We ran RPBE on a 2-atom Ir cluster on bare Ti-terminated TiN(111) (most favorable adsorption geometry found, cluster unreacted with the surface) (remark: the same calculation in r2SCAN+rVV10 missed its lab check; the slab's magnetism may be an artefact) and found that its energy gain per atom on clustering of isolated adatoms (positive if clustering is favorable) is -0.06 eV, its adatom detachment energy (one atom, final state an isolated adatom) is -0.12 eV, its formation energy per metal atom (reference: bulk metal) is -0.64 eV and its average binding energy per atom of the supported cluster, free-atom reference (positive = bound) is 7.17 eV.

We ran rev-vdW-DF2 on W_4/m-HfO2(-111) (clean surface) (most favorable adsorption geometry found, cluster unreacted with the surface) (remark: the same calculation in r2SCAN+rVV10 missed its lab check; rests on an intact structure that is metastable against reacting with the surface) and found that its energy gain per atom on clustering of isolated adatoms (positive if clustering is favorable) is 3.03 eV, its adatom detachment energy (one atom, final state an isolated adatom) is 4.53 eV and its fragmentation energy into adsorbed clusters of 2 and 2 atoms is 4.62 eV.

We ran RPBE on a supported W_3 cluster on bare RuO2(110) (most stable structure found, including reactions with the surface) (remark: the same calculation in r2SCAN+rVV10 missed its lab check; it reacts with the surface, and a lower structure may well be missing; the slab's magnetism may be an artefact) and found that its energy gain per atom on clustering of isolated adatoms (positive if clustering is favorable) is -0.29 eV, its formation energy per metal atom (reference: bulk metal) is -0.69 eV and its average binding energy per atom of the supported cluster, free-atom reference (positive = bound) is 8.35 eV.

When a 6-atom Pd cluster on bare α-Al2O3(0001) (lowest form found, unreacted with the surface) is calculated with r2SCAN+rVV10 (remark: this method missed its lab check), the energy gain per atom on clustering of isolated adatoms (positive if clustering is favorable) is 1.11 eV, the adatom detachment energy (one atom, final state an isolated adatom) is 1.55 eV, the average binding energy per atom of the supported cluster, free-atom reference (positive = bound) is 2.94 eV, the fragmentation energy into adsorbed clusters of 4 and 2 atoms is 2.12 eV and the fragmentation energy into adsorbed clusters of 3 and 3 atoms is 2.49 eV.

When Pd6 cluster adsorbed on graphene (most favorable adsorption geometry found, cluster unreacted with the surface) is calculated with PBEsol (remark: the same calculation in r2SCAN+rVV10 missed its lab check), the energy gain per atom on clustering of isolated adatoms (positive if clustering is favorable) is 1.07 eV, the adatom detachment energy (one atom, final state an isolated adatom) is 1.69 eV, the formation energy per metal atom (reference: bulk metal) is 1.84 eV, the average binding energy per atom of the supported cluster, free-atom reference (positive = bound) is 2.60 eV, the fragmentation energy into adsorbed clusters of 4 and 2 atoms is 2.54 eV and the fragmentation energy into adsorbed clusters of 3 and 3 atoms is 3.25 eV.

When a 2-atom Pt cluster on monolayer MoS2 (lowest form found, unreacted with the surface) is calculated with r2SCAN+rVV10 (remark: this method missed its lab check), the energy gain per atom on clustering of isolated adatoms (positive if clustering is favorable) is 0.16 eV, the adatom detachment energy (one atom, final state an isolated adatom) is 0.32 eV, the formation energy per metal atom (reference: bulk metal) is 2.84 eV and the average binding energy per atom of the supported cluster, free-atom reference (positive = bound) is 3.27 eV.

When a 5-atom Ir cluster on bare IrO2(110) (lowest form found, unreacted with the surface) is calculated with RPBE (remark: the same calculation in r2SCAN+rVV10 missed its lab check; may include a change of the surface itself; the thin slab distorts), the energy gain per atom on clustering of isolated adatoms (positive if clustering is favorable) is 1.71 eV and the adatom detachment energy (one atom, final state an isolated adatom) is 2.63 eV.

We ran RPBE on a supported Ni_2 cluster on bare θ-TaN(0001), Ta-terminated (most favorable adsorption geometry found, cluster unreacted with the surface) (remark: the same calculation in r2SCAN+rVV10 missed its lab check) and found that its energy gain per atom on clustering of isolated adatoms (positive if clustering is favorable) is -0.02 eV, its adatom detachment energy (one atom, final state an isolated adatom) is -0.04 eV, its formation energy per metal atom (reference: bulk metal) is -0.41 eV and its average binding energy per atom of the supported cluster, free-atom reference (positive = bound) is 4.54 eV.

We ran r2SCAN+rVV10 on a 5-atom Sb cluster on W(110) (lowest form found, unreacted with the surface) (remark: this method missed its lab check) and found that its energy gain per atom on clustering of isolated adatoms (positive if clustering is favorable) is -0.19 eV, its average binding energy per atom of the supported cluster, free-atom reference (positive = bound) is 4.74 eV and its fragmentation energy into adsorbed clusters of 3 and 2 atoms is -0.22 eV.

We ran RPBE on adsorbed Ti cluster of size n = 6 on Mo(110) (most favorable adsorption geometry found, cluster unreacted with the surface) (remark: the same calculation in r2SCAN+rVV10 missed its lab check) and found that its energy gain per atom on clustering of isolated adatoms (positive if clustering is favorable) is 0.35 eV, its adatom detachment energy (one atom, final state an isolated adatom) is 0.43 eV, its formation energy per metal atom (reference: bulk metal) is -0.22 eV, its average binding energy per atom of the supported cluster, free-atom reference (positive = bound) is 5.03 eV, its fragmentation energy into adsorbed clusters of 4 and 2 atoms is 0.46 eV and its fragmentation energy into adsorbed clusters of 3 and 3 atoms is 0.61 eV.

We ran r2SCAN+rVV10 on a 6-atom copper cluster supported on bare β-Si3N4(0001) (most favorable adsorption geometry found, cluster unreacted with the surface) (remark: this method missed its lab check; the surface is metastable, as it has a lower form) and found that its energy gain per atom on clustering of isolated adatoms (positive if clustering is favorable) is 0.16 eV, its adatom detachment energy (one atom, final state an isolated adatom) is -0.02 eV, its formation energy per metal atom (reference: bulk metal) is 0.30 eV, its average binding energy per atom of the supported cluster, free-atom reference (positive = bound) is 3.84 eV, its fragmentation energy into adsorbed clusters of 4 and 2 atoms is 0.18 eV and its fragmentation energy into adsorbed clusters of 3 and 3 atoms is 0.43 eV.

We ran r2SCAN+rVV10 on a 6-atom Fe cluster on Ru(0001) (lowest form found, unreacted with the surface) (remark: this method missed its lab check; its magnetic state differs between methods) and found that its energy gain per atom on clustering of isolated adatoms (positive if clustering is favorable) is 0.19 eV, its formation energy per metal atom (reference: bulk metal) is 0.33 eV, its average binding energy per atom of the supported cluster, free-atom reference (positive = bound) is 4.56 eV and its fragmentation energy into adsorbed clusters of 3 and 3 atoms is 0.48 eV.

We ran PBEsol on a 5-atom Ti cluster on monolayer 1T-HfS2 (lowest form found, unreacted with the surface) (remark: the same calculation in r2SCAN+rVV10 missed its lab check) and found that its energy gain per atom on clustering of isolated adatoms (positive if clustering is favorable) is -0.15 eV, its adatom detachment energy (one atom, final state an isolated adatom) is 0.45 eV, its formation energy per metal atom (reference: bulk metal) is 0.64 eV, its average binding energy per atom of the supported cluster, free-atom reference (positive = bound) is 5.18 eV and its fragmentation energy into adsorbed clusters of 3 and 2 atoms is -0.44 eV.

When a 6-atom Cu cluster on bare bixbyite In2O3(111) (lowest form found, unreacted with the surface) is calculated with r2SCAN+rVV10 (remark: this method missed its lab check), the energy gain per atom on clustering of isolated adatoms (positive if clustering is favorable) is 0.22 eV, the adatom detachment energy (one atom, final state an isolated adatom) is 0.51 eV, the formation energy per metal atom (reference: bulk metal) is 1.06 eV, the average binding energy per atom of the supported cluster, free-atom reference (positive = bound) is 3.08 eV and the fragmentation energy into adsorbed clusters of 3 and 3 atoms is 0.70 eV.

We ran PBEsol on adsorbed Sn cluster of size n = 5 on Ta(110) (most favorable adsorption geometry found, cluster unreacted with the surface) (remark: the same calculation in r2SCAN+rVV10 missed its lab check) and found that its energy gain per atom on clustering of isolated adatoms (positive if clustering is favorable) is 0.33 eV, its adatom detachment energy (one atom, final state an isolated adatom) is 0.22 eV and its fragmentation energy into adsorbed clusters of 3 and 2 atoms is 0.46 eV.

We ran r2SCAN+rVV10 on a supported Pd_5 cluster on bare GaN(10-10) (most favorable adsorption geometry found, cluster unreacted with the surface) (remark: this method missed its lab check) and found that its energy gain per atom on clustering of isolated adatoms (positive if clustering is favorable) is 0.55 eV, its adatom detachment energy (one atom, final state an isolated adatom) is 1.04 eV, its average binding energy per atom of the supported cluster, free-atom reference (positive = bound) is 3.50 eV and its fragmentation energy into adsorbed clusters of 3 and 2 atoms is 1.36 eV.

When a 4-atom Mo cluster on α-cristobalite SiO2(101) with 4.9 Si-CH3 per nm² (lowest form found, unreacted with the surface) is calculated with HSE06+D3(BJ)//r2SCAN+rVV10 (remark: the same calculation in r2SCAN+rVV10 missed its lab check; rests on an intact structure that is metastable against reacting with the surface), the energy gain per atom on clustering of isolated adatoms (positive if clustering is favorable) is 1.66 eV and the fragmentation energy into adsorbed clusters of 2 and 2 atoms is 2.01 eV.

We ran HSE06+D3(BJ)//r2SCAN+rVV10 on the Rh_n cluster (n = 2) adsorbed on a 1T-phase PtSe2 monolayer (most favorable adsorption geometry found, cluster unreacted with the surface) (remark: the same calculation in r2SCAN+rVV10 missed its lab check; rests on an intact structure that is metastable against reacting with the surface) and found that its energy gain per atom on clustering of isolated adatoms (positive if clustering is favorable) is 0.24 eV, its adatom detachment energy (one atom, final state an isolated adatom) is 0.49 eV and its average binding energy per atom of the supported cluster, free-atom reference (positive = bound) is 2.78 eV.

When a 4-atom Au cluster on Si(111), with one CH3 on each top Si atom (lowest form found, unreacted with the surface) is calculated with rev-vdW-DF2 (remark: the same calculation in r2SCAN+rVV10 missed its lab check; may include a change of the surface itself), the energy gain per atom on clustering of isolated adatoms (positive if clustering is favorable) is 1.37 eV, the adatom detachment energy (one atom, final state an isolated adatom) is 2.12 eV, the formation energy per metal atom (reference: bulk metal) is 1.57 eV, the average binding energy per atom of the supported cluster, free-atom reference (positive = bound) is 1.80 eV and the fragmentation energy into adsorbed clusters of 2 and 2 atoms is 1.17 eV.

When Cu_2 adsorbed on pristine rutile TiO2(110) (most favorable adsorption geometry found, cluster unreacted with the surface) is calculated with r2SCAN+rVV10 (remark: this method missed its lab check; depends on the slab's thickness), the energy gain per atom on clustering of isolated adatoms (positive if clustering is favorable) is 0.46 eV, the adatom detachment energy (one atom, final state an isolated adatom) is 0.92 eV, the formation energy per metal atom (reference: bulk metal) is 1.57 eV and the average binding energy per atom of the supported cluster, free-atom reference (positive = bound) is 2.56 eV.

We ran rev-vdW-DF2 on the Cu_2 cluster on H-terminated 4H-SiC(0001) (one H per top-layer Si atom) (most favorable adsorption geometry found, cluster unreacted with the surface) (remark: the same calculation in r2SCAN+rVV10 missed its lab check; rests on an intact structure that is metastable against reacting with the surface) and found that its energy gain per atom on clustering of isolated adatoms (positive if clustering is favorable) is 0.98 eV, its adatom detachment energy (one atom, final state an isolated adatom) is 1.96 eV, its formation energy per metal atom (reference: bulk metal) is 2.11 eV and its average binding energy per atom of the supported cluster, free-atom reference (positive = bound) is 1.48 eV.

We ran PBEsol on adsorbed Ti cluster of size n = 2 on Cu(111) (most favorable adsorption geometry found, cluster unreacted with the surface) (remark: the same calculation in r2SCAN+rVV10 missed its lab check) and found that its energy gain per atom on clustering of isolated adatoms (positive if clustering is favorable) is 0.49 eV, its adatom detachment energy (one atom, final state an isolated adatom) is 0.98 eV, its formation energy per metal atom (reference: bulk metal) is 1.49 eV and its average binding energy per atom of the supported cluster, free-atom reference (positive = bound) is 4.33 eV.

When Ni_4 cluster on monolayer WS2 (most favorable adsorption geometry found, cluster unreacted with the surface) is calculated with PBEsol (remark: the same calculation in r2SCAN+rVV10 missed its lab check), the energy gain per atom on clustering of isolated adatoms (positive if clustering is favorable) is 0.13 eV, the adatom detachment energy (one atom, final state an isolated adatom) is 0.18 eV, the formation energy per metal atom (reference: bulk metal) is 1.52 eV, the average binding energy per atom of the supported cluster, free-atom reference (positive = bound) is 3.94 eV and the fragmentation energy into adsorbed clusters of 2 and 2 atoms is 0.34 eV.

We ran RPBE on a supported Mo_5 cluster on bare TaC(100) (most favorable adsorption geometry found, cluster unreacted with the surface) (remark: the same calculation in r2SCAN+rVV10 missed its lab check) and found that its energy gain per atom on clustering of isolated adatoms (positive if clustering is favorable) is 1.58 eV, its adatom detachment energy (one atom, final state an isolated adatom) is 1.44 eV, its formation energy per metal atom (reference: bulk metal) is 1.27 eV, its average binding energy per atom of the supported cluster, free-atom reference (positive = bound) is 4.38 eV and its fragmentation energy into adsorbed clusters of 3 and 2 atoms is 2.35 eV.

We ran PBEsol on adsorbed Au cluster of size n = 6 on Pt(111) (most favorable adsorption geometry found, cluster unreacted with the surface) (remark: the same calculation in r2SCAN+rVV10 missed its lab check; a larger cell may hold a lower, longer shape) and found that its energy gain per atom on clustering of isolated adatoms (positive if clustering is favorable) is 0.34 eV, its adatom detachment energy (one atom, final state an isolated adatom) is 0.52 eV, its formation energy per metal atom (reference: bulk metal) is 0.17 eV, its average binding energy per atom of the supported cluster, free-atom reference (positive = bound) is 3.56 eV, its fragmentation energy into adsorbed clusters of 4 and 2 atoms is 0.79 eV and its fragmentation energy into adsorbed clusters of 3 and 3 atoms is 0.85 eV.

When a supported Mo_4 cluster on bare AlN(10-10) (most favorable adsorption geometry found, cluster unreacted with the surface) is calculated with HSE06+D3(BJ)//r2SCAN+rVV10 (remark: the same calculation in r2SCAN+rVV10 missed its lab check; the flat form isn't level), the energy gain per atom on clustering of isolated adatoms (positive if clustering is favorable) is 1.46 eV, the average binding energy per atom of the supported cluster, free-atom reference (positive = bound) is 3.81 eV and the fragmentation energy into adsorbed clusters of 2 and 2 atoms is 1.68 eV.

When a 6-atom Pt cluster on bare W-terminated WC(0001) (most favorable adsorption geometry found, cluster unreacted with the surface) is calculated with RPBE (remark: the same calculation in r2SCAN+rVV10 missed its lab check; a larger cell may hold a lower, longer shape), the energy gain per atom on clustering of isolated adatoms (positive if clustering is favorable) is 0.00 eV, the adatom detachment energy (one atom, final state an isolated adatom) is -0.11 eV, the formation energy per metal atom (reference: bulk metal) is -0.86 eV, the average binding energy per atom of the supported cluster, free-atom reference (positive = bound) is 5.69 eV, the fragmentation energy into adsorbed clusters of 4 and 2 atoms is -0.03 eV and the fragmentation energy into adsorbed clusters of 3 and 3 atoms is -0.06 eV.

We ran PBEsol on a 6-atom antimony cluster supported on bare β-Mo2N(001) (most favorable adsorption geometry found, cluster unreacted with the surface) (remark: the same calculation in r2SCAN+rVV10 missed its lab check) and found that its energy gain per atom on clustering of isolated adatoms (positive if clustering is favorable) is -0.49 eV, its average binding energy per atom of the supported cluster, free-atom reference (positive = bound) is 4.43 eV, its fragmentation energy into adsorbed clusters of 4 and 2 atoms is 0.89 eV and its fragmentation energy into adsorbed clusters of 3 and 3 atoms is 0.72 eV.

When a supported Mo_6 cluster on bare MgO(100) (most favorable adsorption geometry found, cluster unreacted with the surface) is calculated with PBEsol (remark: the same calculation in r2SCAN+rVV10 missed its lab check), the energy gain per atom on clustering of isolated adatoms (positive if clustering is favorable) is 3.80 eV, the formation energy per metal atom (reference: bulk metal) is 2.73 eV, the average binding energy per atom of the supported cluster, free-atom reference (positive = bound) is 4.39 eV, the fragmentation energy into adsorbed clusters of 4 and 2 atoms is 4.60 eV and the fragmentation energy into adsorbed clusters of 3 and 3 atoms is 5.94 eV.

When Ag_4 cluster on monolayer WSe2 (most favorable adsorption geometry found, cluster unreacted with the surface) is calculated with r2SCAN+rVV10 (remark: this method missed its lab check), the energy gain per atom on clustering of isolated adatoms (positive if clustering is favorable) is 0.94 eV, the adatom detachment energy (one atom, final state an isolated adatom) is 1.48 eV, the formation energy per metal atom (reference: bulk metal) is 1.52 eV, the average binding energy per atom of the supported cluster, free-atom reference (positive = bound) is 1.65 eV and the fragmentation energy into adsorbed clusters of 2 and 2 atoms is 1.39 eV.

When a cluster of 3 Sb atoms on adsorbate-free tetragonal W2N(001) isostructural with β-Mo2N (most favorable adsorption geometry found, cluster unreacted with the surface) is calculated with RPBE (remark: the same calculation in r2SCAN+rVV10 missed its lab check; the surface is metastable, as it has a lower form), the energy gain per atom on clustering of isolated adatoms (positive if clustering is favorable) is -0.75 eV, the adatom detachment energy (one atom, final state an isolated adatom) is -0.17 eV and the average binding energy per atom of the supported cluster, free-atom reference (positive = bound) is 3.44 eV.

When a 5-atom Cu cluster on Al(111) (lowest form found, unreacted with the surface) is calculated with RPBE (remark: the same calculation in r2SCAN+rVV10 missed its lab check), the energy gain per atom on clustering of isolated adatoms (positive if clustering is favorable) is 0.36 eV, the adatom detachment energy (one atom, final state an isolated adatom) is 0.51 eV, the formation energy per metal atom (reference: bulk metal) is 0.23 eV, the average binding energy per atom of the supported cluster, free-atom reference (positive = bound) is 2.81 eV and the fragmentation energy into adsorbed clusters of 3 and 2 atoms is 0.61 eV.